(110)-oriented monoclinic Sr5Ca2 surface [C2/m], 10.6 Å film | r2SCAN meta-GGA | mean density of states in a window of roughly ±0.2 eV centred on EF 1.315 states/eV per atom
tetragonal GdScSb [P4/nmm] | GGA-PBEsol | mean density of states in a window of roughly ±0.2 eV centred on EF 0.895 states/eV per atom | spin polarization ratio near the Fermi energy -36.81 % | largest atomic spin magnetic moment 6.885 μB
Sc3Mo4 [I4/mmm], (001) surface, 12.6 Å film | HISS | mean density of states in a window of roughly ±0.2 eV centred on EF 0.620 states/eV per atom
Mg6PtAg2 [P-3m1], (10-10) surface, 12.2 Å film | MS-PBEl (remark: doubtful) | mean density of states in a window of roughly ±0.2 eV centred on EF 0.307 states/eV per atom
Sc4S [R-3m], (10-11) surface, 5.8 Å film | HSE06 hybrid DFT (remark: doubtful: the cells may differ in a second way, such as a distortion that only some of them made, so their differences needn't come from the stated change) | mean density of states in a window of roughly ±0.2 eV centred on EF 0.927 states/eV per atom
(110)-oriented orthorhombic BaPt3As surface [Cmcm], 10.9 Å film | r²SCAN+SOC | mean density of states in a window of roughly ±0.2 eV centred on EF 0.388 states/eV per atom
SrAu2Ge2 [P4/nmm], (110) surface, 8.9 Å film | r²SCAN+SOC | mean density of states in a window of roughly ±0.2 eV centred on EF 0.428 states/eV per atom
(010)-oriented orthorhombic Hf5Zn surface [Cmmm], 12.9 Å film | r2SCAN meta-GGA | mean density of states in a window of roughly ±0.2 eV centred on EF 1.283 states/eV per atom
(110)-oriented tetragonal Mg2Rh surface [I4/mmm], 4.5 Å film | r²SCAN+rVV10 | mean density of states in a window of roughly ±0.2 eV centred on EF 0.679 states/eV per atom
HfNbCN [P3m1], (11-20) surface, 4.7 Å film | r2SCAN meta-GGA | mean density of states in a window of roughly ±0.2 eV centred on EF 0.691 states/eV per atom
(101)-oriented tetragonal Fe3Pt2 surface [I4/mmm], 7.9 Å film | WC | mean density of states in a window of roughly ±0.2 eV centred on EF 0.947 states/eV per atom | spin polarization ratio near the Fermi energy -63.27 % | largest atomic spin magnetic moment 3.142 μB
TaRhP [Pnma], (001) surface, 14.3 Å film | r²SCAN+D3(BJ)-ATM | mean density of states in a window of roughly ±0.2 eV centred on EF 0.663 states/eV per atom
Ag3Cu, film, in (110) orientation,, about 8 Å thick ({100} on the underlying cubic axes) | GGA-PBEsol (remark: doubtful) | mean density of states in a window of roughly ±0.2 eV centred on EF 0.362 states/eV per atom
hexagonal YScPd [P-62m] | r²SCAN+SOC | mean density of states in a window of roughly ±0.2 eV centred on EF 1.128 states/eV per atom
(100)-oriented orthorhombic UBC surface [Cmcm], 3.6 Å film | PBEsol+SOC | mean density of states in a window of roughly ±0.2 eV centred on EF 2.101 states/eV per atom
HfTi2Si2 [P4/mbm], (101) surface, 6.0 Å film | GGA-PBEsol | mean density of states in a window of roughly ±0.2 eV centred on EF 0.885 states/eV per atom
MgNi2H3 [Cmce], (110) surface, 8.0 Å film | r2SCAN meta-GGA | mean density of states in a window of roughly ±0.2 eV centred on EF 0.285 states/eV per atom
(100)-oriented monoclinic Sn2MnTe4 surface [C2/m], 13.5 Å film | HSE06 hybrid DFT | mean density of states in a window of roughly ±0.2 eV centred on EF 0.297 states/eV per atom | spin polarization ratio near the Fermi energy 22.20 % | largest atomic spin magnetic moment 4.322 μB
tetragonal LaAg3Al [I4mm] | DFT-LDA | mean density of states in a window of roughly ±0.2 eV centred on EF 0.786 states/eV per atom
(010)-oriented orthorhombic V2Ru2Ga surface [Cmcm], 10.6 Å film | MS-PBEl | mean density of states in a window of roughly ±0.2 eV centred on EF 0.937 states/eV per atom
PdAu2Zn6 [C2/m], (001) surface, 7.8 Å film | HISS | mean density of states in a window of roughly ±0.2 eV centred on EF 0.242 states/eV per atom
Ta4SnC2P, film, in (11-20) orientation,, about 8 Å thick (on the ordered crystal's own axes), with Al for the outermost Sn | HSE03 | mean density of states in a window of roughly ±0.2 eV centred on EF 0.499 states/eV per atom
CrCoP [Pnma], (010) surface, 7.0 Å film | GGA-PBEsol | mean density of states in a window of roughly ±0.2 eV centred on EF 0.831 states/eV per atom | spin polarization ratio near the Fermi energy 34.70 % | largest atomic spin magnetic moment 2.570 μB
monoclinic Ta2NiSi2 [C2/m] | HSE06 hybrid DFT | mean density of states in a window of roughly ±0.2 eV centred on EF 0.104 states/eV per atom
Ca5Zn4Ge [P4/mmm], (110) surface, 10.1 Å film | r2SCAN meta-GGA | mean density of states in a window of roughly ±0.2 eV centred on EF 0.675 states/eV per atom
YAuBi2, (101) film, about 8 Å thick ({112} on the underlying tetragonal axes) | BEEF-vdW | mean density of states in a window of roughly ±0.2 eV centred on EF 0.496 states/eV per atom
TaIr2Ga [I4/mmm], (100) surface, 8.0 Å film | r2SCAN meta-GGA (remark: doubtful) | mean density of states in a window of roughly ±0.2 eV centred on EF 0.624 states/eV per atom
MgAg2TeSe4 [Imma], (110) surface, 8.3 Å film | GGA-PBEsol | mean density of states in a window of roughly ±0.2 eV centred on EF 0.329 states/eV per atom
TiAuAl [P63/mmc], (11-20) surface, 8.8 Å film | r²SCAN+D3(BJ)+SOC | mean density of states in a window of roughly ±0.2 eV centred on EF 1.000 states/eV per atom
(100)-oriented monoclinic HfTi4MoN6 surface [C2/m], 4.5 Å film | r2SCAN meta-GGA | mean density of states in a window of roughly ±0.2 eV centred on EF 0.500 states/eV per atom
(0001)-oriented hexagonal MoPt3Pd3 surface [P63/m], 9.0 Å film | r²SCAN+rVV10 | mean density of states in a window of roughly ±0.2 eV centred on EF 0.832 states/eV per atom
triclinic FePdNi3 [P-1] | HSE06 hybrid DFT | mean density of states in a window of roughly ±0.2 eV centred on EF 0.292 states/eV per atom | spin polarization ratio near the Fermi energy -27.73 % | largest atomic spin magnetic moment 3.478 μB